Simulation summary

- V_O with added H near the a-HfO<sub>2</sub>/a-InGa<sub>3</sub>Zn<sub>2</sub>O<sub>8</sub> interface, 2.5 Å into the a-InGa<sub>3</sub>Zn<sub>2</sub>O<sub>8</sub> from interface 1: HISS (remark: one site in one model; the passivant doesn't stay bonded at the defect; includes a wider rearrangement of the stack; not checked against measurements) binding energy (positive if bound) relative to a free H atom (Fermi level at the CBM of amorphous InGa3Zn2O8) 2.19 eV
- Ta-doped 2H-MoSe<sub>2</sub> (P63/mmc) with 4.17% of Mo sites substituted (6.7×10²⁰ cm⁻³), bulk layered compound, periodic impurities in the neutral charge state, lattice vectors from r2SCAN+rVV10 before doping, SOC off: TASK on r²SCAN+rVV10 geometries (remark: not checked against measurements; the sampled k-points may miss some valleys) Fermi level below the valence band edge (undoped host with as many holes in jellium) 0.304 eV
- amorphous ternary oxide containing indium and zinc in a mole ratio of 1 to 3, O atom (bonded to 2 In and 2 Zn at 1.95 to 2.16 Å), defect-free quenched configuration #4: HSE06 on r²SCAN geometries (remark: such values missed their lab check; a learned potential made the glass) quadrupole coupling C_Q of ¹⁷O 3.29 MHz
- Σ7(321)[-111] symmetric tilt GB of CsCl-type NiAl with Si replacing Al, segregant areal density 1.09 nm^-2: GGA-PBEsol (remark: not checked against measurements) segregation energy from the same sort of site in bulk NiAl (negative if bound) (most stable site) -0.49 eV